| compound | space group | case | functional | remark | minimum stable charge state [e] |
|---|---|---|---|---|---|
| GaAlSb2 | P-4m2 | Bi on Ga's site, an ordered alloy | DD-RSH-CAM | - | 0.00 |
| rutile MgF2 | P42/mnm | interstitial Pt | HSE06 | a further charge may be stable; a lower state may be missing; this method missed its lab check | -2 |
| tetragonal PTO | P4mm | Mn_Ti center | HSE06 | a charge may not be stable; this method missed its lab check | -3 |
| β-yttrium trifluoride | - | H_F center, at the 8d position surrounded by 3 Y and 8 F atoms at 2.55 Å on average | DD-RSH-CAM | a further charge may be stable; the carriers may be the host's own; a charge may not be stable | -4 |
| ZrSiO4 | I41/amd | Ga on Si's site | DD-RSH-CAM | a further charge may be stable; this method missed its lab check | -1 |
| rhombohedral perovskite LAO | - | Nᵢ center | r2SCAN with HSE06 band edges | a lower state may be missing; the guest may have taken a host atom's site; a further charge may be stable | -3 |
| Aurivillius-phase SrBi2Ta2O9 | Cmc21 | interstitial Ar | r2SCAN with HSE06 band edges | the carriers may be the host's own; a lower state may be missing; a further charge may be stable | 0.00 |
| ordered AlSb₀.₇₅As₀.₂₅ | P4̄3m | Sn_Sb center, ordered alloy | HSE06 | not checked against measurements | -1 |
| ScAl7N8 | Cm | interstitial W, an ordered alloy | HSE06 | a lower state may be missing; a further charge may be stable; this method missed its lab check | -2 |
| Si2CN4 | Aea2 | Pd on Si's site | HSE06 | a charge may not be stable; the carriers may be the host's own | -4 |
| indium gallium zinc oxide | R3m | Coᵢ center | r2SCAN with HSE06 band edges | a lower state may be missing; a further charge may be stable | 0.00 |
| InAl3As4 | P-43m | interstitial B, an ordered alloy | DD-RSH-CAM | a lower state may be missing; a further charge may be stable; this method missed its lab check | -1 |
| ordered Ga₀.₂₅Al₀.₇₅P | P4̄3m | K_Al center, ordered alloy | DD-RSH-CAM | - | -2 |
| 2H-molybdenum disulphide | - | La_Mo center | HSE06 | not checked against measurements | -2 |
| α-germanium monoselenide | - | Cd_Ge center | r2SCAN+rVV10 with HSE06 band edges | a charge may not be stable | -2 |
| sphalerite zinc(II) selenide | - | Nb_Zn center | DD-RSH-CAM | - | 0.00 |
| alpha-quartz germania | P3₁21 | Niᵢ center | DD-RSH-CAM | a lower state may be missing; a charge may not be stable; this method missed its lab check | -1 |
| cubic Sc2O3 | Ia-3 | interstitial N | HSE06 | a lower state may be missing; the guest may have taken a host atom's site; a further charge may be stable; this method missed its lab check | -3 |
| ordered Mg₀.₅Zn₀.₅Se | P4̄m2 | Pdᵢ center, ordered alloy | HSE06 | a lower state may be missing; a further charge may be stable; this method missed its lab check | 0.00 |
| alpha-arsenic selenide | - | Bi_Se center, 4e site, 2-fold As coordination, ⟨d⟩ = 2.45 Å | HSE06 | a further charge may be stable; not checked against measurements | -1 |
| ordered Mg₀.₅Zn₀.₅O | Pmc2₁ | Au_Zn center, ordered alloy | DD-RSH-CAM | this method missed its lab check | -1 |
| cubic BAs | F-43m | Ag on B's site | r2SCAN with HSE06 band edges | a charge may not be stable; a further charge may be stable | -2 |
| 2H-molybdenum ditelluride | - | La_Mo center | HSE06 | a charge may not be stable; not checked against measurements | -3 |
| hafnon (hafnium orthosilicate) | - | Agᵢ center | HSE06 | a lower state may be missing; the carriers may be the host's own; a further charge may be stable; this method missed its lab check | -1 |